Calculated properties

* isolated neutral Al–Fe atom pair, zero of energy at infinitely separated atoms, lowest electronic state obtained: scalar-relativistic ωB97M-V (remark: not checked against measurements) potential energy of interaction with the atoms 1 Å apart 56.69 eV, potential energy of interaction with the atoms 1.1 Å apart 35.83 eV, potential energy of interaction with the atoms 1.2 Å apart 22.82 eV, potential energy of interaction with the atoms 1.3 Å apart 14.83 eV, potential energy of interaction with the atoms 1.4 Å apart 9.741 eV, potential energy of interaction with the atoms 1.5 Å apart 6.178 eV